First-principles data

Compound & System & Theory & Remark & Result \\
\hline
O$_2$* on hfac-precovered Ir(111) (1.9 hfac/nm²) & 1.61 nm² cell, hfac: hexafluoroacetylacetonate & optB88-vdW//rev-vdW-DF2 & the same calculation in rev-vdW-DF2 missed its lab check on clean surfaces & ΔE$_{ads}$ (negative for stable adsorption) -1.41 eV \\
a-InGaZnO (In:Ga:Zn = 1:3:2) & Zn atom (bonded to 5 O; 3.57 Å from the defect) at interstitial H (charge -1; as H on metal; nearest metals Zn at 1.6 Å, Ga at 1.9 Å, Ga at 2.7 Å, Zn at 2.7 Å and Zn at 3.6 Å) & LAK on r2SCAN geometries & such values missed their lab check; a learned potential made the glass; usually not the lowest form at this charge & ⁶⁷Zn quadrupolar coupling constant C_Q -11.2 MHz \\